Compound; Space group; System; Functional; Volume [Å³ per atom]
Al₂RuCu; No. 225; -; DFT-HSE06; 13.1
Sc₂Mn₂Ni₃Ru; No. 69; -; DFT-PBEsol; 13.6
InAl₂P₃; No. 9; -; DFT-PBEsol; 21.9
LaAgZnAl2; I-4m2; -; PET-MAD-S 1.6 (machine-learned potential); 20.5
Ni3Au3Pd2; C222; -; PET-OMat-S (machine-learned potential); 14.7
HfZrSnS6; Cm; -; rVV10; 23.4
Cu₂HfP₂; No. 164; -; PET-MAD-S 1.6 (machine-learned potential); 15.2
SrTiPt₂Ga; No. 119; biaxial ε∥ = -1%, (001) plane; DFT-PBEsol; 19.5
Ga₅N₃As₂; No. 160; biaxial ε∥ = +2%, (10-10) plane; r2SCAN+D3(BJ)-ATM; 15.7
V2Fe; P-3m1; at 2.5 GPa; DFT (LDA); 11.3
CaCdZn₂Te₄; No. 160; -; DFT (LDA); 31.9
MgSe (magnesium selenide); No. 160; -; DFT (LDA); 25.4